First-principles data

Crystal; Space group; System; Functional; Ionization energy [eV]
SrO; P63/mmc; (10-11)-oriented surface, thickness t = 9.0 Å; N12-SX; 5.08
AgNi2GaF8; Cmmm; (100)-oriented surface, thickness t = 10.0 Å; DFT-r2SCAN; 6.01
AgBS2; C2/c; (001) surface, 11.6 Å film; DFT (LDA); 6.02
Rb2AgNiF6; Fm-3m; (110)-oriented surface, thickness t = 8.9 Å; DFT-HSE06; 6.55